First-principles data

| Compound | Case | Functional | Remark | Quadrupole coupling C_Q of ¹¹⁵In [MHz] |
|---|---|---|---|---|
| InGaZnO4 in a low-density amorphous state at 4.75 g/cm³ | In atom (bonded to 5 O; 3.73 Å from the defect) at interstitial H (charge -1; as H on metal; nearest metals Ga at 1.6 Å, In at 2.6 Å, Zn at 2.7 Å, In at 3.4 Å and Ga at 3.6 Å) | LAK on r²SCAN geometries | such values missed their lab check, which had only other elements; a learned potential made the glass; usually not the lowest form at this charge | -158 |